Computed values

first transition state (TS1) along the pathway by which HF breaks the In–O bond of In(OH)2(H2O)-OIn(OH)2(H2O) (a cluster representing In2O3) in water, 3 further explicit waters, etchant at 1 mol/L, a path on which the metal first binds the new group; at this point: In-F forms by ωB97M-V/SMD//B3LYP-D4 => bond order (Wiberg) of the In–O linkage to the departing fragment 0.41, intrinsic atomic orbital (IAO) charge on the In center 1.65 e, q_IAO(leaving O) -0.91 e, WBI of the forming In–F bond 0.09
second transition state in the aqueous cleavage of the In-O bond of In(OH)2(H2O)-OSn(OH)3 (a cluster model of an oxide of In, Ga, Zn or Sn, such as IGZO or ITO) by HF2⁻, 3 further explicit waters, etchant at 1 mol/L, a path on which the metal first binds the new group; at this point: In-F forms by ωB97M-V/SMD//B3LYP-D4 => bond order (Wiberg) of the In–O linkage to the departing fragment 0.39, intrinsic atomic orbital (IAO) charge on the In center 1.61 e, q_IAO(leaving O) -0.89 e, WBI of the forming In–F bond 0.10
the first intermediate in the aqueous cleavage of the In-O bond of In(OH)2(H2O)-OZn(OH)(H2O)2 (a cluster model of an oxide of In, Ga, Zn or Sn, such as IGZO or ITO) by HCl, 3 further explicit waters, etchant at 1 mol/L, its parts already together, a path on which the metal first binds the new group; at this point: with the bond whole and a new group other than water on the metal by ωB97M-V/SMD//B3LYP-D4 => bond order (Wiberg) of the In–O linkage to the departing fragment 0.43, intrinsic atomic orbital (IAO) charge on the In center 1.44 e, q_IAO(leaving O) -1.02 e, Wiberg bond index (WBI) for the new In-Cl bond 0.69
the first intermediate in the aqueous cleavage of the In-O bond of In(OH)2(H2O)-OZn(OH)(H2O)2 (a cluster model of an oxide of In, Ga, Zn or Sn, such as IGZO or ITO) by oxalic acid, 3 further explicit waters, etchant at 1 mol/L, a path on which the metal first binds the new group; at this point: with the bond whole and a new group other than water on the metal by ωB97M-V/SMD//B3LYP-D4 => bond order (Wiberg) of the In–O linkage to the departing fragment 0.40, intrinsic atomic orbital (IAO) charge on the In center 1.53 e, q_IAO(leaving O) -1.01 e
second intermediate in the aqueous cleavage of the In-O bond of In(OH)2(H2O)-OZn(OH)(H2O)2 (a cluster model of an oxide of In, Ga, Zn or Sn, such as IGZO or ITO) by HF2⁻, 3 further explicit waters, etchant at 1 mol/L, a path on which the metal first binds the new group; at this point: with the bond whole and a new group other than water on the metal by ωB97M-V/SMD//B3LYP-D4 => bond order (Wiberg) of the In–O linkage to the departing fragment 0.37, intrinsic atomic orbital (IAO) charge on the In center 1.58 e, q_IAO(leaving O) -0.99 e
intermediate in the aqueous cleavage of the In-O bond of In(OH)2(H2O)-OSn(OH)3 (a cluster model of an oxide of In, Ga, Zn or Sn, such as IGZO or ITO) by H3PO4, 3 further explicit waters, etchant at 1 mol/L, a path on which the metal first binds the new group; at this point: with the bond whole and a new group other than water on the metal by ωB97M-V/SMD//B3LYP-D4 => bond order (Wiberg) of the In–O linkage to the departing fragment 0.38, intrinsic atomic orbital (IAO) charge on the In center 1.60 e, q_IAO(leaving O) -0.89 e
second transition state for In–O bond breaking in In2O3 wet etching by aqueous HF with H3O⁺ (cluster model In(OH)F(H2O)-OIn(OH)2(H2O)), 3 further explicit waters, etchant at 1 mol/L, its parts already together, a path on which the metal first binds the new group; at this point: In-O breaks by ωB97M-V/SMD//B3LYP-D4 => bond order (Wiberg) of the In–O linkage to the departing fragment 0.07, intrinsic atomic orbital (IAO) charge on the In center 1.68 e, q_IAO(leaving O) -0.90 e
transition state in the aqueous cleavage of the In-O bond of In(OH)2(H2O)-OIn(OH)2(H2O) (a cluster model of In2O3) by acid hydrolysis with H3O⁺, 3 further explicit waters, etchant at 1 mol/L, hydrolysis; at this point: In-O breaks by ωB97M-V/SMD//B3LYP-D4 => bond order (Wiberg) of the In–O linkage to the departing fragment 0.08, intrinsic atomic orbital (IAO) charge on the In center 1.65 e, q_IAO(leaving O) -0.91 e
first intermediate in the aqueous cleavage of the In-O bond of In(OH)2(H2O)-OZn(OH)(H2O)2 (a cluster model of an oxide of In, Ga, Zn or Sn, such as IGZO or ITO) by HF with H3O⁺, 3 further explicit waters, etchant at 1 mol/L, its parts already together, a path on which the metal first binds the new group; at this point: with the bond whole and a new group other than water on the metal by ωB97M-V/SMD//B3LYP-D4 => bond order (Wiberg) of the In–O linkage to the departing fragment 0.36, intrinsic atomic orbital (IAO) charge on the In center 1.61 e, q_IAO(leaving O) -0.98 e, Wiberg bond index (WBI) for the new In-F bond 0.45
TS2 of the aqueous InF2(H2O)-OIn(OH)2(H2O) + F⁻ reaction (In–O cleavage, cluster model of In2O3), 3 further explicit waters, etchant at 1 mol/L, a path on which the metal first binds the new group; at this point: In-O breaks by ωB97M-V/SMD//B3LYP-D4 => bond order (Wiberg) of the In–O linkage to the departing fragment 0.06, intrinsic atomic orbital (IAO) charge on the In center 1.64 e, q_IAO(leaving O) -0.94 e
second transition state in the aqueous cleavage of the In-O bond of In(OH)F(H2O)-OIn(OH)2(H2O) (a cluster model of In2O3) by H2O2 (keeping its O-O bond), 3 further explicit waters, etchant at 1 mol/L, a path on which the metal first binds the new group; at this point: H transfer by ωB97M-V/SMD//B3LYP-D4 => bond order (Wiberg) of the In–O linkage to the departing fragment 0.36, intrinsic atomic orbital (IAO) charge on the In center 1.59 e, q_IAO(leaving O) -0.91 e
second transition state in the aqueous cleavage of the In-O bond of In(OH)2(H2O)-OGa(OH)2(H2O) (a cluster model of an oxide of In, Ga, Zn or Sn, such as IGZO or ITO) by H2O2 (keeping its O-O bond), 3 further explicit waters, etchant at 1 mol/L, a path on which the metal first binds the new group; at this point: 2 H transfers by ωB97M-V/SMD//B3LYP-D4 => bond order (Wiberg) of the In–O linkage to the departing fragment 0.35, intrinsic atomic orbital (IAO) charge on the In center 1.58 e, q_IAO(leaving O) -0.87 e
second intermediate in the aqueous cleavage of the In-O bond of In(OH)2(H2O)-OGa(OH)2(H2O) (a cluster model of an oxide of In, Ga, Zn or Sn, such as IGZO or ITO) by HF2⁻, 3 further explicit waters, etchant at 1 mol/L, a path on which the metal first binds the new group; at this point: with the bond whole and a new group other than water on the metal by ωB97M-V/SMD//B3LYP-D4 => bond order (Wiberg) of the In–O linkage to the departing fragment 0.33, intrinsic atomic orbital (IAO) charge on the In center 1.60 e, q_IAO(leaving O) -0.88 e